Simulation summary

Calculations on AgAu3Sb (C2/c) with vdW-DF-cx yield an electronic density of states near the Fermi level (within about 0.4 eV) of 0.332 states/eV per atom.
Calculations on neutral Ar at an interstitial site (Ar_i) in Hf6PdGa2 (P-62m, #189) (27 atoms/cell) with HSE06 yield an electronic density of states near the Fermi level (within about 0.4 eV) of 0.540 states/eV per atom.
With HSE06, we obtain for Cd6Se5Te (Pmm2, #25) a calculated largest Eg near the Fermi energy of 1.212 eV and a calculated energy gap between occupied and unoccupied states of 1.212 eV.
Calculations on Fe5Ge (P-3m1) with r2SCAN+rVV10 yield an electronic density of states near the Fermi level (within about 0.4 eV) of 0.542 states/eV per atom, a spin polarisation in the vicinity of the Fermi level of -36.57 % and a maximum site-projected spin moment of 2.808 μ_B.